First-principles data

* Cu7Mn11O24 (P1): r²SCAN+U formation energy -1.58 eV/atom
* BaCaGe (Pnma): G₀W₀@r²SCAN offset of the lowest direct bandgap above the fundamental bandgap in one-shot GW before excitonic corrections 0.00 eV
* HfMnAl (Amm2, orthorhombic): DFT-r2SCAN G-modulus 94 GPa, Young's modulus E 218 GPa
* W2Si (I4/mcm, tetragonal): DFT-r2SCAN G-modulus 147 GPa, Young's modulus E 378 GPa
* C6H6O8N4 (P-1, triclinic): the RPA on formation and cohesion (on r²SCAN's orbitals) RPA atomization energy per atom 4.21 eV/atom, formation energy E_f at the RPA level -0.24 eV/atom
* Y2CuGe4O12 (P-1, triclinic): DFT-HSE06 volume per atom 13.3 Å3/atom
* MgBeSe2 (I-42d, tetragonal): r²SCAN+rVV10 magnetic moment per atom 0.00 Bohr magnetons per atom
* La3Ni4As4 (Immm, orthorhombic): r²SCAN+rVV10 formation energy -1.06 eV/atom
* Ca2PF (R-3m, rhombohedral): DFT-r2SCAN volume per atom 20.9 Å3/atom
* AlPO4 (P21): DFT-r2SCAN theoretical E_gap 6.29 eV [experimental value: AlPO4 (phase not stated): optical gap = 8.1 eV]
* Sc3TiO6 (R-3, rhombohedral): DFT-r2SCAN average potential for lithium uptake down to 0.05 V 0.71 V, Li storage capacity down to 0.05 V 288 mAh/g, ΔV/V (Li half-cell, discharged to 0.05 V) 19 %
* Zr2MoIn (Fm-3m, cubic), (331) facet: DFT-r2SCAN surface formation energy 1.86 J/m2
* La2TiN3 (C2/c, monoclinic), (010) facet: DFT-r2SCAN surface formation energy 0.91 J/m2
* Fe4CoSiB2 (I4/mcm): DFT-r2SCAN formation energy -0.22 eV/atom
* InSbTe3 (R3m): DFT-HSE06 theoretical E_gap 0.31 eV
* Ca2CoIrO6 (P21/c, monoclinic): DFT-HSE06 Young's modulus E from the HSE06 hybrid functional 166 GPa, G-modulus 63 GPa, elastic bulk modulus 149 GPa, minimum shear modulus 50.7 GPa, universal elastic anisotropy index A^U 0.217
* MgMo2O4 (Fd-3m, cubic): r²SCAN+U incompressibility 158 GPa
* Mn7Fe (Fm-3m, cubic): DFT-r2SCAN (remark: not an altermagnet) current spin polarization P (maximized over direction) 0.00 %, maximum altermagnetic splitting ΔE_max 0.00 eV, average altermagnetic spin splitting 0.000 eV
* WC-type ZrTe: DFT-r2SCAN formation energy -1.03 eV/atom
* ZrMn2 (P63/mmc, hexagonal), (10-12) facet: DFT-r2SCAN WF 3.66 eV
* CeAlSi2 (P-3m1, trigonal), (10-13) facet: DFT-r2SCAN surface formation energy 0.93 J/m2
* Ti4As3 (I-43d, cubic), (211) facet: DFT-r2SCAN surface formation energy 1.45 J/m2
* Hg2Zn2TeSe3 (C2, monoclinic): r²SCAN+rVV10 magnetic moment per atom 0.00 Bohr magnetons per atom
* V2SiO4 (Fd-3m): r²SCAN+U magnetic moment per atom 0.00 Bohr magnetons per atom
* LiPtZn3 (P213, cubic), (100) facet: DFT-r2SCAN WF 3.53 eV
* CaBe2Ge2-type BaPt2As2, (102) facet: DFT-r2SCAN WF 3.94 eV
* SrSi7N10 (Pc, monoclinic): r²SCAN+rVV10 volume per atom 11.7 Å3/atom
* ZnAlAsSe (Pmm2, orthorhombic): DFT-r2SCAN r2SCAN high-frequency relative permittivity 7.43
* Li3AgSe2 (Ibam): DFT-r2SCAN mass density 4.02 g cm⁻³, energy relative to competing phases 18 meV/atom, cohesive energy (E_coh) 3.20 eV/atom
* orthorhombic ZnSnN2 (Pna21, orthorhombic): r²SCAN+rVV10 theoretical E_gap 0.51 eV
* Mg3HgS4 (P-43m, cubic): GW (G₀W₀@HSE06) theoretical E_gap 3.84 eV
* Fe9Ge (C2/m, monoclinic): DFT-r2SCAN volume per atom 11.8 Å3/atom